First-principles data

| compound | symmetry | case | method | density of states N(E) averaged over approximately E_F ± 0.2 eV [states/eV per atom] |
|---|---|---|---|---|
| V7Ru(100) surface | I4/mmm, tetragonal | 8.4 Å film | PBEsol | 1.134 |
| Sc8Hf2Zr(001) surface | P-1, triclinic | 13.7 Å film | PBEsol | 1.599 |